DFT results

When trigonal Al4Ga4Sb5As3 in P3m1, trigonal ((11-20) plane strained biaxially by -2.25%) is calculated with optPBE-vdW, the mean atomic volume is 27 Å³ per atom. When monoclinic SnTiZrPb3O9 in Cm, monoclinic is calculated with DFT (r2SCAN), the mean atomic volume is 14 Å³ per atom.